First-principles data

With r²SCAN+rVV10, we obtain for the (11-20) surface of Cd5Te4S in R3m (ending in Cd5Te4S over Cd5Te4S) a vertical relaxation of surface sulfur (negative towards the centre of the slab) of -0.54 Å. Calculations on a (101) slab of TlCu2S2 in No. 139 (S-terminated, with Cu beneath) with r2SCAN yield a vertical relaxation of surface sulfur (negative towards the centre of the slab) of 0.11 Å. With r2SCAN, we obtain for a (11-26) slab of LiTaF6 (lithium hexafluorotantalate) in No. 148 (terminated by a half-occupied layer of F, with F, a half-occupied layer of F and LiTa beneath) a vertical relaxation of surface fluorine (negative towards the centre of the slab) of 0.14 Å. With r²SCAN+rVV10, we obtain for the (110) surface of MgBeTe2 in I-42d (ending in Te over MgBe) a vertical relaxation of surface tellurium (negative towards the centre of the slab) of 0.15 Å. Calculations on a (10-2) slab of SrCo(CO3)2 in No. 2 (O-terminated, with O and SrCoC2O2 beneath) with r²SCAN+U yield a vertical relaxation of surface oxygen (negative towards the centre of the slab) of -0.28 Å. Calculations on the (100) surface of PtSe4 in P21/c (ending in Se over Se and Pt) with r²SCAN+rVV10 yield a vertical relaxation of surface selenium (negative towards the centre of the slab) of 0.00 Å. With r2SCAN, we obtain for a (101) slab of BaRh2P2 in No. 139 (P-terminated, with Rh beneath) a vertical relaxation of surface phosphorus (negative towards the centre of the slab) of 0.04 Å. With r2SCAN, we obtain for a (110) slab of ScRh2Al in No. 225 (ScRh2Al-terminated, with ScRh2Al beneath) a vertical relaxation of surface rhodium (negative towards the centre of the slab) of -0.13 Å, a vertical relaxation of surface scandium (negative towards the centre of the slab) of 0.13 Å and a vertical relaxation of surface aluminum (negative towards the centre of the slab) of -0.01 Å. Calculations on the (20-1) surface of Hf2Zr2C3 in C2/m (ending in Hf over C) with r2SCAN yield a vertical relaxation of surface hafnium (negative towards the centre of the slab) of -0.17 Å. With r2SCAN, we obtain for a (10-11) slab of CaZn2N2 in No. 164 (Zn-terminated, with N beneath) a vertical relaxation of surface zinc (negative towards the centre of the slab) of -0.30 Å. Calculations on the (001) surface of FeSb2O6 in P42/mnm (ending in half a plane of FeO2 over SbO2) with r2SCAN yield a vertical relaxation of surface iron (negative towards the centre of the slab) of -0.35 Å and a vertical relaxation of surface oxygen (negative towards the centre of the slab) of -0.16 Å. With r2SCAN, we obtain for a (111) slab of FeAl2 in No. 70 (Al-terminated, with Al and Fe beneath) a vertical relaxation of surface aluminum (negative towards the centre of the slab) of -0.07 Å.